revPBE gives orthorhombic Nb2AsP(100) [Imm2] (6.8-Å-thick slab) (remark: doubtful: it includes the strain energy of another functional's geometry) a surface energy of 2.14 J/m².